DFT results

With DFT-PBE, we obtain for the (0001) surface of ilmenite-type ZnSnO3 in R-3 (9.5 Å film) an ionization energy of 6.9 eV. With DFT-PBE, we obtain for an atomically thin sheet of GeP an ionization energy of 5.9 eV. Calculations on a (110) surface slab of aluminum arsenide AlAs (about 14 Å thick, with Sb for the outermost As) with DFT (LDA) yield an ionization energy of 4.9 eV. With HSE06@PBE, we obtain for the (11-20) surface plane of gallium aluminum nitride GaAlN<sub>2</sub> in No. 156 (4.7 Å film) an ionization energy of 6.3 eV. With optB88-vdW, we obtain for GaAl<sub>4</sub>As<sub>4</sub>Sb (11-20) in No. 160 (8.3 Å film) an ionization energy of 5.2 eV. With DFT-PBEsol, we obtain for elpasolite-type Cs<sub>2</sub>AgInF<sub>6</sub> (110) (12.7 Å film) an ionization energy of 6.0 eV. With DFT-PBEsol, we obtain for the (001) surface plane of potassium iron chloride KFeCl<sub>3</sub> in No. 62 (7.1 Å film) an ionization energy of 3.9 eV. With HSE06@PBE, we obtain for the (010) surface plane of aluminum niobium oxide AlNbO<sub>4</sub> in No. 60 (16.9 Å film) an ionization energy of 8.0 eV. Calculations on an atomically thin sheet of ZrSSe with HSEsol yield an ionization energy of 6.5 eV. Calculations on a (001) surface slab of magnesium oxide MgO (about 8 Å thick, with Zn for the outermost Mg) with DFT (LDA) yield an ionization energy of 5.3 eV. Calculations on c-BN (110) (6.4 Å film) with HSEsol yield an ionization energy of 7.5 eV. Calculations on Pb<sub>4</sub>CdSTe<sub>4</sub> (11-20) in No. 160 (8.8 Å film) with DFT-PBEsol yield an ionization energy of 4.8 eV.